Computed values

r2SCAN run on Y2CuAgSe4 (Pm) finished: shortest distance from Ag to its first shell of neighbours = 2.572 Å, longest distance from Ag to its first shell of neighbours = 2.667 Å
r2SCAN run on Ba2MgAgAl4 (C2/m), uniaxial [010] strain of -0.8% (remark: doubtful: the k-mesh, or the interpolation on it, may be too coarse) finished: shortest distance from Ag to its first shell of neighbours = 2.650 Å, longest distance from Ag to its first shell of neighbours = 2.657 Å
r2SCAN run on AgCu3Zn4 (P4/mmm), uniaxial [001] strain of +1.5% (remark: doubtful: the k-mesh, or the interpolation on it, may be too coarse) finished: shortest distance from Ag to its first shell of neighbours = 2.676 Å, mean transverse strain = -0.657 %
r2SCAN run on Ag3P11 (Cm) finished: shortest distance from Ag to its first shell of neighbours = 2.480 Å, longest distance from Ag to its first shell of neighbours = 2.612 Å